First-principles data

Q: What does r2SCAN meta-GGA give for VOF3 (#82)?
A: The magnetic moment is 0.0 μB per atom.

Task: estimate the DFT (PBE) result for Be5P4N10 (P-4).
Answer: magnetic moment 0.0 μB per atom

Task: estimate the r2SCAN+U+rVV10 result for MnO(OH) (#31).
Answer: magnetic moment 0.0 μB per atom

Q: What does HSE06 hybrid DFT give for AgO (P21/c)?
A: The magnetic moment is 0.0 μB per atom.

Q: What does r2SCAN+U give for FeAsO4 (#7)?
A: The magnetic moment is 0.0 μB per atom.

Q: What does r2SCAN meta-GGA give for AgAsP2S6 (#7)?
A: The magnetic moment is 0.0 μB per atom.

Q: What does r2SCAN meta-GGA give for GdLu5Al2C2 (P4/mmm)?
A: The magnetic moment is 0.0 μB per atom.

Q: What does HSEsol give for the sodium aluminum telluride NaAlTe2 (#152)?
A: The magnetic moment is 0.0 μB per atom.

Q: What does r2SCAN meta-GGA give for the silver selenide Ag2Se (#15)?
A: The magnetic moment is 0.0 μB per atom.

Task: estimate the DFT (PBE) result for the nickel palladium oxide NiPdO2 (#166).
Answer: magnetic moment 0.0 μB per atom

Q: What does r2SCAN meta-GGA give for SrRhO3 (Pm-3m)?
A: The magnetic moment is 0.3 μB per atom.

Task: estimate the r2SCAN meta-GGA result for the Na-Mn-Sn compound Na3Mn2Sn2 (#191).
Answer: magnetic moment 1.3 μB per atom

Task: estimate the r2SCAN meta-GGA result for Mg2Zr7Pt (P4/mmm).
Answer: magnetic moment 0.0 μB per atom

Task: estimate the r2SCAN meta-GGA result for the hafnium telluride Hf2Te (#194).
Answer: magnetic moment 0.0 μB per atom

Q: What does r2SCAN meta-GGA give for the yttrium carbide YC (#225)?
A: The magnetic moment is 0.0 μB per atom.

Q: What does r2SCAN meta-GGA give for the sodium sulfide Na2S (#62)?
A: The magnetic moment is 0.0 μB per atom.